Simulation summary

Sc2PbS4 (Pnma) by PBE -> longest Sc–neighbour distance in the first coordination sphere 2.667 Å
HfTi2NiSi4 (Pm), at 5 GPa by PBEsol -> Fermi-level density of states 0.591 states/eV per atom
Ga8NAs4Sb3 (P3m1) by PBEsol -> a 4.026 Å, lattice parameter c 26.64 Å, mass per unit volume 5.492 g/cc, mean nearest-neighbor separation 2.411 Å
Mg5 S8 Zn3 (R3m), at 10 GPa by PBE -> electron effective mass 0.41 m_0
Al2 As1 Sb1 (P3m1) by PBE -> lowest zone-center optical phonon frequency (negative if imaginary) 55.87 cm-1
Hf2 O8 Ta1 Zr1 (Pmm2), -0.5% (001) biaxial strain by PBEsol (remark: doubtful) -> average DOS within approximately ±0.4 eV of the Fermi level 0.297 states/eV per atom
Bi1 Ge1 Sb1 Te4 (I4̄m2) by RPBE -> enthalpy of formation -0.03 eV per atom
Bi1 Cl1 Te1 (P6₃mc) by PBE+D3(BJ) -> volume per atom 32.4 Å3/atom